Computed values

(11-20)-oriented Cd2Zn3S3Se2 surface [R3m, no. 160], film 8.0 angstroms in thickness
functional: HSEsol
electron affinity: 3.8 eV

(100)-oriented La2SnO5 surface [Pbam, no. 55], film 9.8 angstroms in thickness
functional: HISS
electron affinity: 2.8 eV

In2Te3 [R-3c], (10-11) surface, 9.2 Å film
functional: HSE03
remark: doubtful: this k-mesh is coarse for a metal
electron affinity: 4.9 eV

LiTl2TiCl6, (10-10)-oriented slab, ca. 12 Å thick, in the ordered crystal's own setting
functional: HSE06
remark: doubtful
electron affinity: 3.2 eV

(10-10)-oriented Fr2ThI6 surface [P-3m1, no. 164], film 21.8 angstroms in thickness
functional: HSE06
electron affinity: 2.1 eV

(001)-oriented Cu2ZrS3 surface [C2/m, no. 12], film 19.2 angstroms in thickness
functional: BEEF-vdW
electron affinity: 4.4 eV

H2HgNCl [Pmma, no. 51], freestanding sheet, thickness of 2 layers
functional: rVV10
electron affinity: 6.7 eV

(11-20)-oriented CdHgSSe surface [P3m1, no. 156], film 8.5 angstroms in thickness
functional: LAK
electron affinity: 4.4 eV